Compound  Symmetry  Functional  Ratio of absorption cross-section to particle volume for a small sphere suspended in water at wavelengths of 400 to 700 nm [μm²/μm³]  Ratio of absorption cross-section to particle volume for a small sphere suspended in water at wavelengths of 700 to 1350 nm [μm²/μm³]
Mg14SiBi  P-6m2  DFT (r2SCAN)  6.7  1.9
Ba2AgGa3  Fmmm  DFT (r2SCAN)  25  6.1
La8Au2In  C2/m  DFT (r2SCAN)  19  3.9
SrRh5As2  Immm  DFT (r2SCAN)  17  4.6
Pd8SnBi2  C2/m  DFT (r2SCAN)  19  4.4
Sr2Ir4InGa3  P-4m2  DFT (r2SCAN)  18  5.1
Cu2Ge  P-62m  DFT (r2SCAN)  13  4.7
BaIn2Sb  P4mm  r2SCAN+rVV10  9.2  3.0
CaRu2Ge2  I4/mmm  DFT (r2SCAN)  16  7.0
CoNiP  Pnma  DFT (r2SCAN)  15  4.1
YHf2Pt2  I4/mmm  DFT (r2SCAN)  20  7.1
MnRhO4  I41md  r2SCAN+U  11  6.0
La2Ag2GeSi  P3m1  DFT (r2SCAN)  17  3.2
Ho2Ni2Sn  P4/mbm  DFT (r2SCAN)  16  5.2
Rb2Mo3As3  P-6m2  r2SCAN+rVV10  10  2.8
FeCoNiAl  F-43m  DFT (r2SCAN)  13  8.3